Calculated properties

According to r²SCAN, Sc₄Ru₇Ge₆ [Im3̄m] has an electrons per atom (filled shells, Sc 3d) of 1.8, a band centre from the Fermi level (filled shells, Sc 3d) of -2.25 eV, an electrons per atom (filled shells, Ru 4d) of 7.4, a band centre from the Fermi level (filled shells, Ru 4d) of -2.24 eV, an electrons per atom (filled shells, Ge 4s) of 1.4 and a band centre from the Fermi level (filled shells, Ge 4s) of -9.03 eV.
According to r2SCAN+rVV10, HgCd₂Se₂S [Cmc2₁] has an electrons per atom (filled shells, Hg 5d) of 10, a band centre from the valence band top (filled shells, Hg 5d) of -6.29 eV, an electrons per atom (filled shells, Cd 4d) of 10, a band centre from the valence band top (filled shells, Cd 4d) of -7.93 eV, an electrons per atom (filled shells, Se 4p) of 5.1 and a band centre from the valence band top (filled shells, Se 4p) of -2.06 eV.
At the r²SCAN level, Ir₄Sn₃Si [Pm] shows an electrons per atom (filled shells, Si 3p) of 2.6 and a band centre from the Fermi level (filled shells, Si 3p) of -4.27 eV.
At the r2SCAN+rVV10 level, CsIn₂Br₄ [C2] shows an electrons per atom (filled shells, Cs 5p) of 6.0, a band centre from the valence band top (filled shells, Cs 5p) of -8.14 eV, an electrons per atom (filled shells, In 5s) of 1.6, a band centre from the valence band top (filled shells, In 5s) of -3.38 eV, an electrons per atom (filled shells, In 5p) of 1.1 and an electrons per atom (filled shells, Br 4p) of 5.4.